First-principles data

ZrTi$_4$In$_3$ (P4/mmm) was studied in DFT (r2SCAN), where its formation enthalpy equals -0.22 eV/atom.
cebaite-(Ce) (Ba$_3$Ce$_2$(CO$_3$)$_5$F$_2$) was studied in r2SCAN+U, where its Pugh's ratio B/G equals 2.17, its speed of sound (longitudinal) equals 5.01 km/s, its S-wave velocity V$_S$ equals 2.68 km/s, its v$_m$ equals 2.99 km/s, its Debye temperature T$_D$ equals 376 K and its κ$_{min}$ equals 1.0 W/m-K.
AgAu$_6$Zn$_2$ (P$\bar{6}$2m) was studied in DFT (r2SCAN), where its cell volume per atom equals 16.8 A^3/atom.
BaSc4Si5O17 (P21/m) was studied in r2SCAN+SOC, where its spin-splitting energy ΔE (VB) equals 0.00 meV, its spin-splitting parameter α of the valence band equals 0.00 eV Å, its spin splitting Δ$_{CB}$ equals 0.00 meV and its CB spin-splitting coefficient α equals 0.00 eV Å.
Li3IrH4 (Cmcm) was studied in hybrid DFT (HSE06), where its calculated E$_g$^dir equals 0.71 eV, its calculated E$_{gap}$ with SO coupling equals 0.49 eV and its calculated smallest same-k valence-to-conduction gap with SOC equals 0.56 eV.
Within r2SCAN+SOC, Ta4MnGe (P4/mcc) is found to have an anisotropy constant K of -5.36 MJ/m³ and an E$_{MAE}$ of -3.3 meV per magnetic atom.
The 119Sn Mössbauer spectrum of Ca2Pt4Sn3 (Cmce) was studied in DFT (r2SCAN), where its average isomer shift relative to CaSnO$_3$ or SnO$_2$ equals 1.61 mm/s.
KNaNp$_2$Br$_8$ (P$\bar{1}$) was studied in r2SCAN+rVV10, where its μ_Np equals 3.74 μB.
Within r2SCAN+U, MgNiF$_6$ (R$\bar{3}$) is found to have a principal EFG component V$_{zz}$ at the Mg site of -0.155 ×10²¹ V/m², a η$_Q$(Mg) of 0.00, a Mg quadrupolar coupling constant C$_Q$ (absolute value) of 0.748 MHz, a frequency of the uppermost Mg NQR line of 0.224 MHz, a principal EFG component V$_{zz}$ at the Ni site of 0.26 ×10²¹ V/m² and a η$_Q$(Ni) of 0.00.
Within DFT (r2SCAN), Ba2InGa4Ge3 (P-4m2) is found to have a Ge-4p N(E$_F$) per eV per Ge atom of 0.17.
Cu$_3$InTiS$_4$ (P2$_1$/m) was studied in DFT (r2SCAN), where its principal EFG component V$_{zz}$ at the In site equals -5.59 ×10²¹ V/m², its η$_Q$(In) equals 0.39, its In quadrupolar coupling constant C$_Q$ (absolute value) equals 104 MHz, its frequency of the uppermost In NQR line equals 17.2 MHz, its principal EFG component V$_{zz}$ at the Ti site equals -2.13 ×10²¹ V/m² and its η$_Q$(Ti) equals 0.10.
Within DFT (r2SCAN), Gd$_5$Lu$_3$O$_{12}$ (I2$_1$2$_1$2$_1$) is found to have an E_above_hull of 9 meV atom⁻¹, a crystal binding energy relative to isolated atoms of 7.12 eV/atom and a theoretical density of 8.30 g/cm3.
Within DFT (r2SCAN), CaPd$_2$In (P6$_3$/mmc) is found to have a Pd quadrupolar coupling constant C$_Q$ (absolute value) of 14.5 MHz, a frequency of the uppermost Pd NQR line of 4.34 MHz, a principal EFG component V$_{zz}$ at the In site of 17.8 ×10²¹ V/m², a η$_Q$(In) of 0.00, an In quadrupolar coupling constant C$_Q$ (absolute value) of 333 MHz and a frequency of the uppermost In NQR line of 55.5 MHz.
Within r2SCAN+rVV10, PbZn$_2$Br$_6$ (C2/c) is found to have a principal EFG component V$_{zz}$ at the Pb site of 6.95 ×10²¹ V/m², a η$_Q$(Pb) of 0.46, a principal EFG component V$_{zz}$ at the Zn site of 1.01 ×10²¹ V/m², a η$_Q$(Zn) of 0.49, a Zn quadrupolar coupling constant C$_Q$ (absolute value) of 2.99 MHz and a frequency of the uppermost Zn NQR line of 0.859 MHz.
La$_2$ScPd$_2$ (P4/mbm) was studied in DFT (r2SCAN), where its reflectance trough wavelength equals 400 nm and its reflectance at the local minimum of the reflection spectrum equals 44 %.
Ti$_2$Ta$_4$Al$_3$C$_3$ (C2/c) was studied in DFT (r2SCAN), where its minimum titanium–carbon bond distance d$_{min}$ equals 2.13 angstrom, its minimum tantalum–carbon bond distance d$_{min}$ equals 2.15 angstrom and its minimum titanium–aluminum bond distance d$_{min}$ equals 2.85 angstrom.
Within r2SCAN+U, Ca2MnSbO6 (P21/m) is found to have a compression modulus of 152 GPa.
Within r2SCAN+rVV10, MgZnSnSe$_4$ (I$\bar{4}$) is found to have an elastic shear modulus of 19.5 GPa, a tensile modulus of 49.7 GPa, a ν of 0.28, a theoretical density of 4.72 g/cm3, a bulk modulus of 37.1 GPa and a universal anisotropy index (5G_V/G$_R$ + K$_V$/K$_R$ − 6) of 1.2.
W$_3$MoTe$_2$Se$_6$ (P$\bar{6}$m2) was studied in r2SCAN+rVV10 shifted to the HSE06 gap, where its refractive index for 589 nm light polarised normal to the c axis equals 4.50 and its refractive index along the c axis at 589 nm equals 3.51.
Ca3Y3Sn4 (Amm2) was studied in DFT (r2SCAN), where its lightness in the CIE L*a*b* color space equals 75, its a* value equals -3, its b* value equals 3 and its CIELAB chroma C* equals 4.
Rb$_2$PuO$_3$ (C2/m) was studied in r2SCAN shifted to the HSE06 gap, where its direct absorption onset at α = 1 μm⁻¹ equals 2.82 eV, its calculated energy difference ΔE (absorption onset minus band gap) equals 0.00 eV, its direct absorption onset at α = 10 μm⁻¹ equals 3.04 eV, its direct-transition absorption coefficient α(589 nm) equals 0.00 per μm and its limiting efficiency of a 0.5-micrometre-thick solar cell based on the direct absorption spectrum equals 6.8 %.
W$_2$Ga$_2$Al$_7$ (C2/m) was studied in DFT (r2SCAN), where its calculated E$_{gap}$ with SO coupling equals 0.00 eV.
BaPd$_2$Sn$_2$ (C2/m) was studied in DFT (r2SCAN), where its width of the photon-energy range with hyperbolic dispersion equals 0.00 eV and its average interband ε₂ between 800 and 2500 nm equals 23.
Within DFT (r2SCAN), Sr2Au4Zn3Bi (P-4m2) is found to have a Bi quadrupolar coupling constant C$_Q$ (absolute value) of 248 MHz and a frequency of the uppermost Bi NQR line of 41.3 MHz.